First-principles data

Calculations on the reaction (O)2AlMe* + H2O → (O)2Al(OH)* + CH4 (co-reactant's ligand exchange; following O-H* + AlMe3 → O-AlMe2* + CH4 and then O-H* + O-AlMe2* → (O)2AlMe* + CH4; the grafted Al is bonded to one Al, two O and one OH of the surface) on α-Al2O3(0001), hydroxylated, 15.3 bridging OH groups/nm² (periodic surface cell, 1.37 nm²) with transition-state theory on ωB97M-V//r2SCAN+rVV10 (remark: r2SCAN+rVV10 missed its lab check on barriers; a higher saddle may lie on the way) yield a log10 of the rate constant of crossing the barrier in s⁻¹ (from the adsorbed state, 300 °C) of 1.3 and a log10 of the rate constant of crossing the barrier in s⁻¹ (from the adsorbed state, 400 °C) of 2.8.

Calculations on the reaction 4/3 AlH3(N(CH3)3)(g) + IrCl(CO)3(g) → IrAl(s) + 1/3 AlCl3(g) + 4/3 N(CH3)3(g) + 3 CO(g) + 2 H2(g) with r2SCAN+rVV10//rev-vdW-DF2 (remark: this method missed its lab check, putting depositions too far uphill) yield an electronic reaction energy of -1.01 eV, a reaction free energy with each gas at 1 bar (200 °C) of -3.85 eV, a reaction free energy with each gas at 1 bar (300 °C) of -4.38 eV and a reaction free energy with each gas at 1 bar (400 °C) of -4.92 eV.